Computed values

- Y$_4$NbN$_5$ in I4: PET-OMAD-S (machine-learned potential) (remark: doubtful) atomic volume 13.2 Å³/atom